{"formula": "IrLaSi₃", "sg": "I4mm", "case": "(110)-plane biaxial strain: -2.25%", "xc": "SCAN", "density of states within about 0.2 eV of the Fermi level [states/eV per atom]": 0.302}
{"formula": "B2 RuAl", "sg": "Pm-3m", "case": "+0.75% biaxial strain in the (111) plane", "xc": "TPSS", "density of states within about 0.2 eV of the Fermi level [states/eV per atom]": 0.792, "mean Fermi velocity [10⁵ m/s]": 5.540}
{"formula": "IrMn₃", "sg": "P6₃/mmc", "xc": "GGA-PBE", "density of states within about 0.2 eV of the Fermi level [states/eV per atom]": 1.109}
{"formula": "TiVMoN3", "sg": "P3m1", "xc": "GGA-PBEsol", "density of states within about 0.2 eV of the Fermi level [states/eV per atom]": 0.530}
{"formula": "ReMoO6", "case": "sheet, on the lattice of WMoO6", "xc": "LDA", "density of states within about 0.2 eV of the Fermi level [states/eV per atom]": 0.189}
{"formula": "NbBiK₂O₆", "sg": "Pmm2", "xc": "revTPSS", "remark": "doubtful", "density of states within about 0.2 eV of the Fermi level [states/eV per atom]": 0.117}
{"formula": "Al₂CuIr", "sg": "P3m1", "xc": "GGA-PBE", "density of states within about 0.2 eV of the Fermi level [states/eV per atom]": 0.412, "mean Fermi velocity [10⁵ m/s]": 6.430}
{"formula": "rock-salt TaC", "sg": "Fm-3m", "xc": "LDA+SOC", "density of states within about 0.2 eV of the Fermi level [states/eV per atom]": 0.329, "mean Fermi velocity [10⁵ m/s]": 9.144}
{"formula": "Pd2GeSi", "sg": "Pmc21", "case": "+1.8% shear strain between [001] and [100]", "xc": "rSCAN", "density of states within about 0.2 eV of the Fermi level [states/eV per atom]": 0.269}
{"formula": "HgZnF₃", "sg": "R3̄c", "xc": "PBE+D3(BJ)", "density of states within about 0.2 eV of the Fermi level [states/eV per atom]": 0.476}
{"formula": "ZrTi2PdSi4", "sg": "Pm", "xc": "vdW-DF-cx", "remark": "doubtful: the average over energy may be far from the value at the Fermi level itself, and can even change the other way", "density of states within about 0.2 eV of the Fermi level [states/eV per atom]": 0.609}
{"formula": "Sn₅Ge", "sg": "F222", "case": "(001)-plane biaxial strain: -2%", "xc": "GGA-PBEsol", "density of states within about 0.2 eV of the Fermi level [states/eV per atom]": 0.443, "energy relative to the unstrained cell [meV/atom]": 7.077, "mean in-plane stress, positive in tension [GPa]": -2.181}
{"formula": "ReNbS₃Te", "sg": "P3m1", "xc": "r²SCAN", "density of states within about 0.2 eV of the Fermi level [states/eV per atom]": 0.880}
{"formula": "MoGe", "sg": "P2₁3", "case": "lattice parameters set to RuGe values", "xc": "GGA-PBEsol", "density of states within about 0.2 eV of the Fermi level [states/eV per atom]": 0.669}
{"formula": "TaGeC₂", "sg": "P6₃mc", "xc": "r²SCAN", "density of states within about 0.2 eV of the Fermi level [states/eV per atom]": 0.285}
{"formula": "Pt5HgP", "sg": "P4/mmm", "xc": "revTPSS", "density of states within about 0.2 eV of the Fermi level [states/eV per atom]": 0.444}
{"formula": "W2N", "sg": "P-31m", "case": "+2% biaxial strain in the (0001) plane", "xc": "r²SCAN", "density of states within about 0.2 eV of the Fermi level [states/eV per atom]": 0.440}
{"formula": "TiHfC₂", "sg": "R3̄m", "case": "ε_biax = -2.25% in the (0001) plane, all other strains zero", "xc": "GGA-PBE", "density of states within about 0.2 eV of the Fermi level [states/eV per atom]": 0.147, "energy relative to the unstrained cell [meV/atom]": 23.14, "mean in-plane stress, positive in tension [GPa]": -14.73}
{"formula": "ZnGeN₂", "sg": "Ima2", "case": "under an applied pressure of 15 GPa", "xc": "r²SCAN", "density of states within about 0.2 eV of the Fermi level [states/eV per atom]": 0.049}
{"formula": "h-Al₂Ti", "case": "-1% [010] uniaxial strain", "xc": "r²SCAN", "density of states within about 0.2 eV of the Fermi level [states/eV per atom]": 0.397, "energy relative to the unstrained cell [meV/atom]": 0.963, "uniaxial stress, positive in tension [GPa]": -1.957}
{"formula": "Ga₆Ti₂C", "sg": "Fm3̄m", "xc": "LDA", "density of states within about 0.2 eV of the Fermi level [states/eV per atom]": 0.812}
{"formula": "FeMnO₃", "sg": "R3c", "xc": "PBE+U", "remark": "doubtful", "density of states within about 0.2 eV of the Fermi level [states/eV per atom]": 0.367, "spin polarisation near the Fermi level [%]": -25.74}
{"formula": "CuNiSe₂S₂", "sg": "P2/m", "case": "+0.5% [001] uniaxial strain", "xc": "GGA-PBEsol", "density of states within about 0.2 eV of the Fermi level [states/eV per atom]": 0.543, "energy relative to the unstrained cell [meV/atom]": 0.080, "uniaxial stress, positive in tension [GPa]": 0.357}
{"formula": "hcp Cu", "sg": "P6₃/mmc", "xc": "rSCAN", "density of states within about 0.2 eV of the Fermi level [states/eV per atom]": 0.316, "mean Fermi velocity [10⁵ m/s]": 10.08}